First-principles data

Sr<sub>2</sub>MnO<sub>4</sub> (I4/mmm), (100) in-plane biaxial strain of +1.2% | r²SCAN (remark: not the ground state) | min. optical phonon freq. at Γ (imag. as negative): 77.02 cm-1
ordered Cd<sub>0.4</sub>Zn<sub>0.6</sub>S<sub>0.2</sub>Se<sub>0.8</sub> (R3m) | PBEsol | min. optical phonon freq. at Γ (imag. as negative): 28.30 cm-1
Mn<sub>2</sub>CoB<sub>2</sub> (Cmmm) | PET-OMat-S (machine-learned potential) | min. optical phonon freq. at Γ (imag. as negative): 202.0 cm-1
CsKPdCl<sub>4</sub> (Pmmm), (001)-plane biaxial strain: +3%, cell clamped out of plane | r²SCAN | min. optical phonon freq. at Γ (imag. as negative): 54.16 cm-1 | ⟨ε<sub>∞</sub>⟩: 2.487 | n<sub>avg</sub> (long-wavelength limit, mean over directions): 1.577
CuZnSn2O6 (R3) | PBEsol | min. optical phonon freq. at Γ (imag. as negative): 117.5 cm-1
BaScMg<sub>2</sub>In<sub>2</sub> (P-3m1) | PET-OMat-S (machine-learned potential) | min. optical phonon freq. at Γ (imag. as negative): 59.53 cm-1
ordered BaZr<sub>0.5</sub>Ti<sub>0.5</sub>N<sub>2</sub> (P4mm) | MACE-MPA-0 (machine-learned potential) | min. optical phonon freq. at Γ (imag. as negative): 74.95 cm-1
CdAl<sub>2</sub>S<sub>4</sub> (cadmium thioaluminate) (P-42m) | MACE-MPA-0 (machine-learned potential) | min. optical phonon freq. at Γ (imag. as negative): 74.88 cm-1
ordered Cd<sub>0.25</sub>Hg<sub>0.5</sub>Zn<sub>0.25</sub>Te<sub>0.25</sub>S<sub>0.75</sub> (Amm2), applied [010]–[001] shear of +4.5% | r²SCAN | min. optical phonon freq. at Γ (imag. as negative): 21.27 cm-1
BaIn2H2 (P-3m1) | PET-OMAD-S (machine-learned potential) | min. optical phonon freq. at Γ (imag. as negative): 70.74 cm-1
AlC<sub>2</sub> (P6/mmm), at the lattice parameters of AlB<sub>2</sub> | PBEsol | min. optical phonon freq. at Γ (imag. as negative): -1066 cm-1
AgInTe<sub>2</sub> (silver indium telluride) (I-42d), pressure: 2 GPa | r²SCAN | min. optical phonon freq. at Γ (imag. as negative): 22.52 cm-1
In<sub>2</sub>CH<sub>2</sub> (P-3m1) | r²SCAN | min. optical phonon freq. at Γ (imag. as negative): 106.1 cm-1
GeBi2SeTe3 (R3m), +1.2% biaxial strain in the (11-20) plane | GFN1-xTB (tight binding) | min. optical phonon freq. at Γ (imag. as negative): 31.82 cm-1
Sc<sub>6</sub>Bi<sub>2</sub>SbS<sub>3</sub> (C2/m), +0.8% uniaxial strain parallel to [010] | PBEsol | min. optical phonon freq. at Γ (imag. as negative): 70.11 cm-1
ordered AlP<sub>0.25</sub>As<sub>0.5</sub>Sb<sub>0.25</sub> (I-42m) | r²SCAN | min. optical phonon freq. at Γ (imag. as negative): 97.66 cm-1 | κ<sub>l</sub>,avg (300 K): 41.00 W/m·K | 300 K lattice thermal conductivity (LTC) transverse to the c axis: 41.74 W/m·K | κ<sub>L</sub> along the c axis at room temperature: 39.52 W/m·K | mean phonon thermal conductivity κ<sub>ph</sub> at room temperature, excluding phonon-isotope scattering: 41.63 W/m·K
ordered Mg<sub>0.5</sub>Zn<sub>0.5</sub>S<sub>0.5</sub>Se<sub>0.5</sub> (R3m), pressure: 0.5 GPa | PBEsol | min. optical phonon freq. at Γ (imag. as negative): 37.63 cm-1 | ⟨ε<sub>∞</sub>⟩: 5.566 | n<sub>avg</sub> (long-wavelength limit, mean over directions): 2.359 | refractive index difference n<sub>e</sub> − n<sub>o</sub>: -0.052
Sc2SnSiO7 (Cm), on the lattice of Sc2SnGeO7 | r²SCAN | min. optical phonon freq. at Γ (imag. as negative): 78.59 cm-1 | ⟨ε<sub>∞</sub>⟩: 3.483 | n<sub>avg</sub> (long-wavelength limit, mean over directions): 1.866
Sn<sub>5</sub>Ge<sub>4</sub>Si<sub>3</sub> (P3m1) | r²SCAN | min. optical phonon freq. at Γ (imag. as negative): 29.75 cm-1
In4N3Sb (Pmm2) | PET-MAD-S 1.6 (machine-learned potential) | min. optical phonon freq. at Γ (imag. as negative): 56.52 cm-1
CdZn2In2O6 (R3m), +3% biaxial strain in the (11-20) plane | SevenNet-0 (machine-learned potential) | min. optical phonon freq. at Γ (imag. as negative): 41.89 cm-1
In<sub>5</sub>GaAs<sub>2</sub>Sb<sub>4</sub> (C2), (001) in-plane biaxial strain of +3% | SOGGA | min. optical phonon freq. at Γ (imag. as negative): 39.39 cm-1
ordered Hf<sub>0.5</sub>Ti<sub>0.5</sub>Zn (P4mm) | r²SCAN | min. optical phonon freq. at Γ (imag. as negative): 107.8 cm-1
In<sub>5</sub>Ga<sub>2</sub>N<sub>7</sub> (I-4m2) | PET-OMAD-S (machine-learned potential) | min. optical phonon freq. at Γ (imag. as negative): 59.71 cm-1
Cd<sub>7</sub>S<sub>4</sub>Te<sub>3</sub> (R3m) | r²SCAN | min. optical phonon freq. at Γ (imag. as negative): 17.85 cm-1 | κ<sub>l</sub>,avg (300 K): 2.971 W/m·K | 300 K lattice thermal conductivity (LTC) transverse to the c axis: 3.347 W/m·K | κ<sub>L</sub> along the c axis at room temperature: 2.219 W/m·K | mean phonon thermal conductivity κ<sub>ph</sub> at room temperature, excluding phonon-isotope scattering: 3.021 W/m·K
CuPtAl2 (Cmmm) | MACE-MPA-0 (machine-learned potential) | min. optical phonon freq. at Γ (imag. as negative): 67.71 cm-1
TaW<sub>2</sub>MoP<sub>4</sub> (Pmm2) | PBEsol | min. optical phonon freq. at Γ (imag. as negative): 99.73 cm-1 | e-ph coupling constant: 0.318 | electronic mean free path at room temperature: 7.673 nm
ordered Mg<sub>0.8</sub>Zn<sub>0.2</sub>Se (R3m) | PET-MAD-S 1.6 (machine-learned potential) | min. optical phonon freq. at Γ (imag. as negative): 33.54 cm-1
epsilon-bismuth trioxide (Pccn), (100) in-plane biaxial strain of -3% | PBEsol | min. optical phonon freq. at Γ (imag. as negative): 27.89 cm-1 | ⟨ε<sub>∞</sub>⟩: 6.017 | n<sub>avg</sub> (long-wavelength limit, mean over directions): 2.453; vs measured: unstrained Bi2O3 (monoclinic, P21/c): refractive index 2.45 (at 589 nm, only one index listed)
zinc-blende cadmium telluride, ε = +1.6% along [110], all other strain components zero | LDA | min. optical phonon freq. at Γ (imag. as negative): 145.8 cm-1
SrFe<sub>2</sub>SiP (I4mm), at the lattice parameters of CaFe<sub>2</sub>SiP | HSE06 | min. optical phonon freq. at Γ (imag. as negative): 182.3 cm-1
ordered KCuSe<sub>0.25</sub>S<sub>0.75</sub> (Imm2) | r²SCAN | min. optical phonon freq. at Γ (imag. as negative): 60.17 cm-1